First-principles data

Formula & Symmetry & Case & measured & Functional & Remark & Result \\
\hline
orthorhombic MgSi2O5 & Cmcm, #63 & - & - & HSE06 & - & average electron effective mass 0.45 m₀ \\
tetragonal Hf3Ru2Ni intermetallic & P4/mmm, #123 & - & - & PBEsol & - & N(E) within ~0.2 eV of E_F 0.680 states/eV per atom; Hill shear modulus 78.09 GPa; VRH Young's modulus 206.4 GPa; elastic stiffness constant C11 327.1 GPa; elastic stiffness constant C12 127.2 GPa; elastic stiffness constant C13 140.4 GPa \\
orthorhombic Li2CaCl2Br2 & Cmmm, #65 & - & - & PBEsol & - & ΔE_f -1.97 eV atom⁻¹ \\
Ti3Mo2Pt & P4/mmm & - & - & EAM (force field) & - & elastic stiffness constant C44 94.32 GPa; ν_H 0.326; aggregate compressional wave velocity V_P 5.440 km/s; aggregate shear-wave velocity V_S 2.762 km/s; Debye temperature (elastic) 362.6 K \\
rhombohedral In2Al5P3As4 & R3m, #160 & under uniaxial strain of -1.5% in the [0001] direction & - & PBEsol & - & low-frequency dielectric constant 12.0 \\
trigonal Cs6OPo2 & P-3m1, #164 & - & - & r²SCAN & - & V/N 44.9 Å^3/atom \\
tetragonal GdCuOSe & P4/nmm, #129 & under uniaxial strain of +2.25% in the [100] direction & - & HSE06 & - & largest local magnetic moment (spin contribution) 6.931 Bohr magnetons; strain energy 3.868 meV/atom; tension-positive uniaxial stress 3.246 GPa \\
SrPd2As2 & I4/mmm & - & - & PBEsol & - & V/N 19.4 Å^3/atom \\
rhombohedral Sb6WO12 & R-3, #148 & - & - & r²SCAN & - & ΔE_f -1.57 eV atom⁻¹ \\
cubic francium yttrium indium iodide Fr2YInI6 & Fm-3m, #225 & - & - & r2SCAN+D3(BJ)-ATM & - & harmonic average of the effective mass of holes over crystal directions 0.469 m₀ \\
CdHgZn2Te2Se2 & Cm & - & - & PET-OMat-S (machine-learned potential) & - & aggregate shear-wave velocity V_S 1.723 km/s; Debye temperature (elastic) 185.0 K \\
orthorhombic BaLa intermetallic & Cmmm, #65 & - & - & r2SCAN+D3(BJ) & - & N(E) within ~0.2 eV of E_F 1.836 states/eV per atom; mean Fermi speed 2.503 10⁵ m/s; Drude plasma energy ħω_p averaged over directions 3.471 eV; direction-averaged ρλ 17.00 10⁻¹⁶ Ω m² \\
SrAg2GeSi & I4mm & - & - & PBEsol & - & N(E) within ~0.2 eV of E_F 0.296 states/eV per atom; Hill shear modulus 42.73 GPa; VRH Young's modulus 108.5 GPa; elastic stiffness constant C11 137.6 GPa; elastic stiffness constant C12 28.46 GPa; elastic stiffness constant C13 60.46 GPa \\
triclinic B6AsP3Sb2 & P1, #1 & - & - & optB86b-vdW & doubtful: it includes the strain energy of another functional's geometry & ΔE_f -0.03 eV atom⁻¹ \\
trigonal In3Bi2 intermetallic & P-3m1, #164 & - & - & HSE03 & - & calculated band-gap energy 0.00 eV \\
tetragonal CaCo2SiPb & I4mm, #107 & - & - & HISS & - & wavenumber of the lowest-lying optical phonon at the Brillouin zone centre (negative if imaginary) 137.1 1/cm \\
tetragonal Ge2Si & I4_1/amd, #141 & biaxially strained by +2% in the (110) plane, cell otherwise fixed & - & sX-LDA & - & calculated band-gap energy 0.54 eV \\
tetragonal BeAg2GeO4 & I-4, #82 & - & - & r²SCAN & - & harmonic average of the effective mass of holes over crystal directions 2.801 m₀ \\
Sr2La2O2S3 & C2/m & - & - & r²SCAN & without LO-TO splitting & top zone-centre optical mode 531 1/cm \\
Sn2CSi5 & Cmm2 & - & - & PBEsol & - & ΔE_f 0.34 eV atom⁻¹ \\
orthorhombic TaMoRhPt intermetallic & Pmmm, #47 & - & - & WC & - & V/N 15.2 Å^3/atom \\
tetragonal hafnium molybdenum nitride HfMo2N & P4/nmm, #129 & - & - & HSE12s & - & N(E) within ~0.2 eV of E_F 0.290 states/eV per atom \\
triclinic Ba4Sn3GeO12 & P1, #1 & - & - & r²SCAN & - & V/N 18.2 Å^3/atom \\
monoclinic BeZn4Se2Te3 & Cm, #8 & at 1 GPa & - & PBEsol & - & wavenumber of the lowest-lying optical phonon at the Brillouin zone centre (negative if imaginary) 45.55 1/cm \\
Na2MoBr6 & R-3 & - & - & r2SCAN+rVV10 & - & mass density 4.041 g/cm^3; avg. NN distance r_NN 2.632 Å; a-axis length 7.033 Å; c-axis length 17.89 Å; average Na-site bond length (6 nearest neighbors) 2.924 Å \\
monoclinic AgNCO & P2_1/m, #11 & - & formation enthalpy = -21.2 kcal/mol (cyanate, single crystal) & r²SCAN & doubtful: it includes the strain energy of another functional's geometry & ΔE_f -0.32 eV atom⁻¹ \\
monoclinic LiScSSe & Cc, #9 & - & - & HSE06 & - & mass density 2.744 g/cm^3; avg. NN distance r_NN 2.484 Å; a-axis length 8.261 Å; b-axis lattice constant 8.262 Å; c-axis length 7.093 Å; ∠(a, c) of the conventional cell 125.4 degrees \\
tetragonal calcium aluminum sulfide CaAl2S4 & I422, #97 & - & - & SG4 & - & elastic stiffness constant C33 148.2 GPa; elastic stiffness constant C44 26.96 GPa; ν_H 0.247; aggregate compressional wave velocity V_P 5.615 km/s; aggregate shear-wave velocity V_S 3.254 km/s; Debye temperature (elastic) 389.6 K \\
trigonal Pb2SnSTe2 & P3m1, #156 & - & - & PBEsol & doubtful: the gap is so narrow that the bands may be inverted & harmonic average of the effective mass of holes over crystal directions 0.080 m₀ \\
tetragonal Al4AsS3 & I4/mmm, #139 & under uniaxial strain of +2.4% in the [001] direction & - & r²SCAN & - & mean transverse strain ε_trans -0.598 % \\
orthorhombic KNaCa2Cl2Br4 & Amm2, #38 & - & - & LDA & - & harmonic average of the effective mass of holes over crystal directions 1.177 m₀; excess enthalpy over a mechanical mixture of Cmcm KCaClBr2 and Cmcm NaCaClBr2 1.792 meV/atom \\
rhombohedral gold scandium oxide AuScO2 & R-3m, #166 & - & - & HSE06 & - & ΔE_f -2.33 eV atom⁻¹ \\